First-principles data

Q: What does rev-vdW-DF2 give for WO(OH) adsorbed on Si-terminated tetragonal WSi2(112) (remark: some starts fell apart, so it may be short-lived)?
A: The shortest W–Si bond length between adsorbate and surface is 2.53 Å, the shortest bond from adsorbate W to surface W is 3.24 Å, the shortest O–Si bond length between adsorbate and surface is 1.68 Å, the max. W-O bond length (adsorbate) is 1.96 Å and the internal O-H bond length of the adsorbate is 0.97 Å.